With r²SCAN, we obtain for Al₃Os₄Ta in P4/mmm, No. 123 a theoretical band-gap energy of 0.00 eV.
Calculations on HfLi₂O₃ in C2/c, No. 15 with r²SCAN yield a theoretical band-gap energy of 4.93 eV.
With r²SCAN, we obtain for Ir₂TaMg₂ in I4/mmm, No. 139 a theoretical band-gap energy of 0.00 eV.
With HSE, we obtain for V₃MgSi₂O₈ in R3̄m, No. 166 a theoretical band-gap energy of 3.35 eV.
Calculations on Mg2TiIr2 in I4/mmm with r²SCAN yield a theoretical band-gap energy of 0.00 eV.
With HSE, we obtain for Cd3GeO5 in P4/nmm a theoretical band-gap energy of 1.95 eV.
Calculations on CaZrO3 in R-3 with DD-RSH-CAM with spin-orbit coupling yield a theoretical band-gap energy of 8.12 eV.
With r2SCAN+rVV10, we obtain for CdCaAsF in P4/nmm, No. 129 a theoretical band-gap energy of 1.34 eV.
With GW (G0W0@r2SCAN), we obtain for coesite (SiO₂) a theoretical band-gap energy of 9.54 eV. In the lab, SiO2 (phase not stated) shows a band gap of 9.0 eV (300 K).
With HSE, we obtain for Cd₂Bi₂O₇ in Fd3̄m, No. 227 a theoretical band-gap energy of 0.38 eV.
With DD-r2SCANH with spin-orbit coupling, we obtain for Ga₃Li₃Te₂S₄ in I4̄2d, No. 122 a theoretical band-gap energy of 3.68 eV.
Calculations on TiPbBa₂O₆ in Fm3̄m, No. 225 with HSE yield a theoretical band-gap energy of 2.95 eV.
With HSE, we obtain for TlInTeO6 in P321 a theoretical band-gap energy of 2.03 eV.
Calculations on TaMoC in Pnma with r²SCAN yield a theoretical band-gap energy of 0.00 eV.
With G0W0 with spin-orbit coupling, we obtain for GeSi₇N₁₆ in R3̄, No. 148 a theoretical band-gap energy of 6.44 eV.
Calculations on B₄C in Cm, No. 8 with HSE yield a theoretical band-gap energy of 3.79 eV. Measurements on B4C (rhombohedral, R-3m) find a band gap of 2.1 eV (298 K, listed as direct).
With r²SCAN, we obtain for In₂Zr₆N in Fm3̄m, No. 225 a theoretical band-gap energy of 0.00 eV.
With r²SCAN, we obtain for TaHf₂N in R3̄m, No. 166 a theoretical band-gap energy of 0.00 eV.
Calculations on PbGe₂O₆ in P3̄1m, No. 162 with HSE yield a theoretical band-gap energy of 1.65 eV.
With GGA-PBEsol, we obtain for YB2C4 in Cmcm a theoretical band-gap energy of 0.00 eV.
Calculations on HfGa₅La₅SrO₁₈ in P3, No. 143 with HSE yield a theoretical band-gap energy of 5.71 eV.
Calculations on BiMg2InO6 in R3 with HSE yield a theoretical band-gap energy of 2.60 eV.
With r²SCAN, we obtain for Y3Ni2IrAl3 in P-62m a theoretical band-gap energy of 0.00 eV.
With HSE, we obtain for CaB₂F₈ in P4/nnc, No. 126 a theoretical band-gap energy of 10.52 eV.